First-principles data

Formula & Symmetry & Method & Remark & Formation energy per atom [eV atom⁻¹] \\
\hline
rhombohedral Li$_2$HfMoO$_6$ & R3, no. 146 & DFT (r2SCAN) & doubtful: it includes the strain energy of another functional's geometry & -2.63 \\
tetragonal Ti$_2$CuAl & P4/mmm, no. 123 & TPSS & doubtful: it includes the strain energy of another functional's geometry & -0.24 \\